Crystal	Symmetry	System	Functional	Remark	Result
diamond cubic Si	#227	interstitial vanadium atom, charge 0, spin 5/2, about Td symmetry, nucleus: Si with 4 Si at 2.35 to 2.36 Å, 4.51 Å from the atom with the most spin, mean of 12 alike	DD-PBE0 on HSE06 geometries	the ground state is unsure	net spin on the atom (in its Voronoi cell) 0.013 electrons
MoSi2	#139	vacancies created by randomly removing Mo atoms, c = 3.2/100 per lattice site, or 10% relative to Mo sites only	DFT-PBEsol	-	root-mean-square displacement of the atoms from their lattice sites 0.06 Å; largest principal strain against the perfect crystal at equal volume (in any cell, uncertain by up to 2 points) 0.5 %
Ge (Fd-3m) with Tl on 3.12% of the Ge sites (1.4×10²¹ cm⁻³)	-	periodic array of neutral dopants, at the undoped r2SCAN lattice, no spin-orbit coupling, conduction band edge taken at L	TASK on r²SCAN geometries	not checked against measurements	shift on doping of the lowest level into which the conduction band edge splits 0.049 eV; spectral weight of the lowest level into which the conduction band edge splits 71 %; shift on doping of the second-lowest level into which the conduction band edge splits 0.286 eV; spectral weight of the second-lowest level into which the conduction band edge splits 21 %
m-ZrO2	-	Os on the Zr site (OsZr), spin magnetic moments of 2 and 3 μB in charge states +2 and +1, respectively	HISS	this method missed its lab check	transition level above valence band (+2/+1) 1.58 eV; transition level below conduction band (+2/+1) 4.55 eV
interstitial H at the coincidence interface of RuAl(110) with Si-terminated 3C-SiC(111)	-	solute coverage 1 atom per 1.64 nm², 13:20 coincidence cell, 16.1° rotation, SiC strained 0.8% and -1.3%	RPBE	not checked against measurements; an idealized interface, with no sites tried inside the SiC	segregation energy from an interstitial site in bulk RuAl (negative if bound) (most stable site) -0.67 eV
Cl-atom loss on electron ionization of gaseous CuCl2 (products: CuCl⁺ + Cl + 2 e⁻)	-	-	PBE0-D3(BJ)//ωB97X-D3(BJ)	not checked against measurements; the double hybrid and the other functionals disagree	thermochemical threshold energy at 0 K 12.70 eV
amorphous InGaZnO4 of low density (4.75 g/cm³)	-	O atom (bonded to 1 In, 1 Ga and 1 Zn at 1.89 to 2.04 Å), defect-free, quenched sample 7	r²SCAN with semicore states	such values missed their lab check; a learned potential made the glass; the sign means little, as η is near 1	quadrupole coupling C_Q of ¹⁷O -3.84 MHz
short-circuited Mo(110)/ZrO2(001)/Mo(110) capacitor with a polar Pca2_1 film	-	6-cation-layer film, bcc-Mo strained to the film lattice, abrupt monodomain model, polarization referenced to the cubic fluorite phase	PBEsol on r²SCAN+rVV10 geometries	not checked against measurements; the film is so thin that its interfaces distort its middle	out-of-plane electric field in the film (negative if it opposes the polarization) -0.8 MV/cm